quaternary Heusler SnCoFeTi by LDA -> density of states within about 0.4 eV of the Fermi level 0.710 states/eV per atom, spin polarisation near the Fermi level 35.55 %, largest spin moment on one atom 0.650 μB
Mn2BaPAs in I4mm, no. 107, (100) slab, 5.7 Å thick layer by optB88-vdW -> work function 3.02 eV
Zn3Cu2Au4, (001) slab, about 12 Å thick, orientation given in the ordered crystal's axes, with cadmium in place of the outermost gold by HISS -> computed band gap 0.00 eV
MoW9Ta2 in P-3m1, no. 164 by EAM (force field) -> bulk modulus 284 GPa